DFT results

MgSiF6 (magnesium hexafluorosilicate) (R-3) | r2SCAN+rVV10 | mass density 3.21 g/cm³ | decomposition energy (negative if stable) -73 meV per atom | cohesive energy 5.14 eV atom⁻¹
Sc2Mg3Co (P4/mmm) | r²SCAN | mass density 2.99 g/cm³ | decomposition energy (negative if stable) 1 meV per atom | cohesive energy 3.14 eV atom⁻¹ | density of states at the Fermi level 0.24 per eV per atom
PrNi2Bi2 (P4/nmm) | r2SCAN+rVV10 | mass density 10.48 g/cm³ | decomposition energy (negative if stable) 99 meV per atom | density of states at the Fermi level 0.42 per eV per atom
MgZn3S4 (P-43m) | r2SCAN+rVV10 | mass density 3.60 g/cm³ | decomposition energy (negative if stable) 26 meV per atom | cohesive energy 3.51 eV atom⁻¹